Simulation summary

When neutral V_P in As₂Ba₃P in P6̄2m, No. 189 (36-atom simulation cell, with respect to the elemental phases) is calculated with DFT-r2SCAN, the defect formation energy is 2.28 eV.

We ran DFT-HSE06 on neutral Snᵢ in Si₂Sn in P2/m, No. 10 (24-atom host supercell, Si-rich regime) (remark: doubtful: it includes the strain energy of another functional's geometry) and found that its defect formation energy is 2.72 eV.

When neutral Te_Re in HfRe₃S₄Te₄ in R3m, No. 160 (24-atom simulation cell, with respect to the elemental phases) is calculated with TM (remark: doubtful: it includes the strain energy of another functional's geometry), the defect formation energy is 2.92 eV.

We ran sX-LDA on a (112̄0) slab of BaBiLi in P6₃/mmc, No. 194 (film thickness 12.4 Å) and found that its ionization potential is 3.51 eV.

When a sheet of I₄O₃W₂ in C2/m, No. 12 (1-layer) is calculated with SCAN+rVV10, the energy of formation is -1.22 eV per atom.

We ran BEEF-vdW on a (110) slab of calcium hexafluorotitanate in Fm3̄m, No. 225 (film thickness 11.6 Å) and found that its ionization potential is 9.06 eV.

When the (11-20) surface of CoNi4Cu3 in P3m1 (3.7 Å film) is calculated with DFT-PBEsol, the net moment is 0.60 μB per atom.

We ran DFT-PBEsol on CuIn in P4/mmm, No. 123 and found that its density of states within about 0.4 eV of the Fermi level is 0.343 states/eV per atom.

When a (001) slab of NOTa in C2/m, No. 12 (film thickness 6.4 Å) is calculated with DFT-PBEsol, the electron affinity is 4.18 eV.

When Cu_Co (site 1 of 2) in G-phase Al₁₆Co₇Ti₆ (1/7 substitution) is calculated with DFT-r2SCAN, the density of states within about 0.4 eV of the Fermi level is 0.602 states/eV per atom.

When a (001) film of MgV5Ru6 (about 13 Å thick ({110} on the underlying cubic axes)) is calculated with DFT-PBEsol, the work function is 4.92 eV.

When Sn_Sb (next to 4 Ga) in ordered Ga₀.₇₅Al₀.₂₅Sb in C222₁, No. 20 (1/16 substitution) is calculated with DFT-HSE06, the calculated widest gap near the Fermi level is 0.852 eV and the calculated gap between filled and empty levels is 0.000 eV.

We ran MVS on a (112̄0) slab of La₂MgO₆Sn in R3̄, No. 148 (film thickness 11.4 Å) and found that its electron affinity is 2.60 eV.

When a (101) slab of Au₂Ti in I4/mmm, No. 139 (film thickness 15.8 Å) is calculated with PBEsol+DMFT, the largest lasting moment of a d shell in the paramagnet is 0.506 μB, the largest instantaneous moment of a d shell is 1.706 μB and the mass enhancement of the quasiparticles is 1.444.

When Sn_P in lanthanum phosphate in P6₂22, No. 180 (1/6 substitution) is calculated with DFT (LDA), the calculated widest gap near the Fermi level is 4.346 eV and the calculated gap between filled and empty levels is 0.000 eV. Measurements on undoped LaPO4 (P21/c) find a band gap of 8.7 eV.

We ran DFT-PBEsol on a (112̄0) slab of Co₃NiPd in R3m, No. 160 (film thickness 5.1 Å) and found that its net moment is 1.26 μB per atom.

We ran PBEsol+DMFT on Fe_Bi in Bi₂SY₃ in P3̄m1, No. 164 (1/8 substitution) and found that its largest lasting moment of a d shell in the paramagnet is 0.407 μB and its largest instantaneous moment of a d shell is 1.776 μB.

We ran SOGGA on the (110) surface of Al2GeSe in I-42d (4.1 Å film) and found that its ionization potential is 5.16 eV.

We ran DFT-PBEsol on a (010) slab of CuLaSe₃Sr in P2₁/m, No. 11 (film thickness 8.2 Å) and found that its surface energy is 0.69 J/m².

We ran DFT-PBEsol on a (001) slab of AlRu₆Ti₅ in Immm, No. 71 (film thickness 6.4 Å) and found that its density of states within about 0.2 eV of the Fermi level is 0.788 states/eV per atom.

When the (100) surface of Zr2PtSi2Ge in Pmn21 (4.0 Å film) is calculated with DFT-PBEsol, the work function is 4.62 eV.

When ordered ZnSe₀.₅Te₀.₅ in I4̄2d, No. 122 is calculated with Stillinger-Weber (force field), the elastic constant C44 is 38.60 GPa, the Poisson's ratio (Hill average) is 0.313, the longitudinal speed of sound in a polycrystal is 4.632 km/s, the transverse speed of sound in a polycrystal is 2.418 km/s and the elastic Debye temperature is 273.2 K.

When Ru_Cu (next to 4 Al and 4 Cu) in β1-AlCu₃ in Fm3̄m, No. 225 (1/24 substitution) is calculated with DFT-r2SCAN, the lattice constant a is 5.794 Å, the mean distance from the doped site to its 8 nearest neighbours is 2.547 Å and the change in volume per atom is 0.601 %.

When a neutral Ca vacancy in Ca2VO3 in Immm (36-atom cell) is calculated with DFT-r2SCAN, the calculated gap between filled and empty levels is 0.669 eV.

When the (110) surface of Sc5Co4Sn in P4/mmm (6.5 Å film) is calculated with DFT-PBEsol, the work function is 3.94 eV.

When neutral Au_In (next to 1 Ag, 1 Au, 3 In and 4 Ni) in AgAuIn₆Ni₄ in P2/m, No. 10 (36-site supercell) is calculated with DFT-HSE06, the density of states within about 0.4 eV of the Fermi level is 0.370 states/eV per atom.

We ran DFT-r2SCAN on neutral Ni_Zn (site 5 of 5) in NiY₂Zn₇ in P4̄m2, No. 115 (30-site supercell) and found that its mean outward shift of the defect site's first shell of neighbours is -0.121 Å and its largest shift of a host atom is 0.198 Å.

We ran DFT-PBEsol on a (100) slab of MgNi₂Si₂ in I4/mmm, No. 139 (film thickness 5.7 Å) and found that its density of states within about 0.2 eV of the Fermi level is 0.483 states/eV per atom.

When neutral V_O (site 3 of 3) in ferrous pyrophosphate in C2/m, No. 12 (33-site supercell) is calculated with r2SCAN+rVV10, the net spin moment of the cell is 24 μB and the largest spin moment on one atom is 3.679 μB.

When AlB2-type BaGa₂ in P6/mmm, No. 191 is calculated with HISS+SOC, the density of states within about 0.4 eV of the Fermi level is 0.421 states/eV per atom.

When Al₂AsB₃P₄ in R3m, No. 160 is calculated with DFT-r2SCAN, the energy of formation is -0.28 eV per atom.

We ran DFT-r2SCAN on neutral V_Au in AuHfZn₄ in P6/mmm, No. 191 (36-site supercell) and found that its density of states within about 0.4 eV of the Fermi level is 0.349 states/eV per atom.